Computed values

Germanium substituting for antimony (Ge_Sb) in Y3Cu3Sb4 (I-43d) (1 in 16) was studied in TM (remark: doubtful: it includes the strain energy of another functional's geometry), where its energy of substitution equals 0.91 eV.
Within DFT (PBEsol), platinum substituting for copper (Pt_Cu) in chalcopyrite CuAlS2 (1 in 8) is found to have an energy of substitution of 1.76 eV.
Titanium substituting for manganese (Ti_Mn) in Sr2Mn2O5 (Pbam) (1 in 8) was studied in r²SCAN+rVV10 (remark: not the ground state), where its energy of substitution equals -3.32 eV.
Copper substituting for nickel (Cu_Ni) in L21 VNi2Al (1 in 16) was studied in DFT (LDA) (remark: doubtful: it includes the strain energy of another functional's geometry), where its energy of substitution equals 0.61 eV.
Arsenic substituting for germanium (As_Ge) (next to 4 Sn) in Sn5Ge7 (P3) (1 in 21) was studied in r²SCAN+rVV10, where its energy of substitution equals 0.01 eV.
Zinc substituting for magnesium (Zn_Mg) in MgPt2Ga (I4/mmm) (1 in 8) was studied in r²SCAN+D3(BJ), where its energy of substitution equals 0.78 eV.
Within DFT (r2SCAN), potassium substituting for bismuth (K_Bi) (site 2 of 2) in BiTaO4 (P-1) (1 in 4) is found to have an energy of substitution of 1.70 eV.
Pt substituting for Zn (6-fold site) in Zn2TiO4 (P4322) (1 in 8) was studied in DFT (PBEsol), where its energy of substitution equals 3.80 eV.
Germanium substituting for oxygen (Ge_O) in ilmenite CdSnO3 (1 in 24) was studied in DFT (PBEsol), where its energy of substitution equals 5.78 eV.
Within DFT (PBEsol), antimony substituting for selenium (Sb_Se) in Y2CSe (P6_3/mmc) (1 in 8) is found to have an energy of substitution of 2.95 eV.
In substituting for Ga (13-fold site) in BaPtPd2Ga4 (R-3m) (1 in 16) was studied in hybrid DFT (HSE06), where its energy of substitution equals 0.24 eV.
Y substituting for La in orthorhombic LaInO3 (Pnma) (1 in 8) was studied in hybrid DFT (HSE06) (remark: doubtful: it includes the strain energy of another functional's geometry), where its energy of substitution equals 0.03 eV.
Tantalum substituting for titanium (Ta_Ti) in ScTiNi4Al2 (P4/mmm) (1 in 4) was studied in r²SCAN+SOC, where its energy of substitution equals 0.54 eV.
Sb substituting for P (site 1 of 7) in Ga7AlP7As (Cm) (1 in 14) was studied in MACE-MPA-0+D3(BJ) (machine-learned potential), where its energy of substitution equals 1.07 eV.
Within PET-OMat-S (machine-learned potential), indium substituting for gallium (In_Ga) (site 3 of 3) in GaAlP2 (C2) (1 in 9) is found to have an energy of substitution of 0.51 eV.
Within DFT (LDA), selenium substituting for silicon (Se_Si) (site 1 of 2) in β-B3Si (1 in 16) (remark: doubtful: it includes the strain energy of another functional's geometry) is found to have an energy of substitution of 0.43 eV.
Within DFT (LDA), P substituting for Cd in cinnabar CdTe (P3121) (1 in 12) (remark: doubtful: it includes the strain energy of another functional's geometry) is found to have an energy of substitution of 1.99 eV.
Within r²SCAN+D3(BJ), Ta substituting for Zr in ZrSnPtS6 (P3m1) (1 in 4) is found to have an energy of substitution of 2.03 eV.
Within DFT (PBEsol), sulfur substituting for selenium (S_Se) (next to 3 Li, 2 Mn and 1 Sc) in Li2ScMnSe4 (P2/m) (1 in 16) is found to have an energy of substitution of -0.31 eV.
Niobium substituting for tin (Nb_Sn) in Heusler MnCo2Sn (1 in 8) was studied in BEEF-vdW (remark: doubtful: it includes the strain energy of another functional's geometry), where its energy of substitution equals -0.26 eV.
Within r²SCAN+D3(BJ)-ATM, Lu substituting for Sn (3-fold site) in Sn3O4 (P21/c) (1 in 12) is found to have an energy of substitution of -2.49 eV.
Nickel substituting for copper (Ni_Cu) (site 3 of 3) in Sr2Cu4AlGe3 (C222) (1 in 12) was studied in hybrid DFT (HSE06), where its energy of substitution equals -0.44 eV.
Within r²SCAN+D3(BJ)-ATM, S substituting for N (site 1 of 3) in In2NP (P3m1) (1 in 9) (remark: doubtful) is found to have an energy of substitution of -2.05 eV.
Within hybrid DFT (HSE06), hafnium substituting for molybdenum (Hf_Mo) in γ-MoC (P-6m2) (1 in 18) is found to have an energy of substitution of 0.91 eV.